Calculated properties

TiNbTa2Si8 (C222) (-1.2% biaxial strain in the (010) plane) was studied in r2SCAN meta-GGA, where its density of states within about 0.4 eV of the Fermi level equals 0.283 states/eV per atom.

ZrNb5N6 (#155) (P = 6 GPa) was studied in DFT (PBEsol), where its density of states within about 0.4 eV of the Fermi level equals 0.275 states/eV per atom.